Computed values

[HISS] TiMnO4 (titanium manganese oxide) [P2/c] (remark: not the ground state): average electron effective mass = 1.13 m₀
[HISS] YPSe4 [P-1], sheet, 1 layer: average electron effective mass = 0.78 m₀
[HISS] Fr2NaInF6 (francium sodium indium fluoride) [Fm-3m]: average electron effective mass = 0.45 m₀
[GGA-PBEsol] Sr5SnSe6 (strontium tin selenide) [C2/m] (remark: doubtful): average electron effective mass = 0.40 m₀
[vdW-DF-cx] Ag3O8P2Sc [C2/m]: average electron effective mass = 0.48 m₀
[DFT-LDA] Sc2Se3 (scandium(III) selenide) [R-3m]: average electron effective mass = 0.62 m₀
[r2SCAN+rVV10] In4SSe3 [P2/m]: average electron effective mass = 0.14 m₀
[HSE] K2NaLiTe2 (potassium sodium lithium telluride) [P-4m2]: average electron effective mass = 0.24 m₀
[PBEsol+D3(BJ)] Ba2CdO2S2Zn [P3m1]: average electron effective mass = 0.24 m₀
[GGA-PBEsol] Cs2Cu2Cd2SeS3 [Cm]: average electron effective mass = 0.33 m₀
[r²SCAN] Sr2Zn3O5 (strontium zinc oxide) [Immm]: average electron effective mass = 0.32 m₀
[r²SCAN] Cd3Ge4N8Zn [P1]: average electron effective mass = 0.16 m₀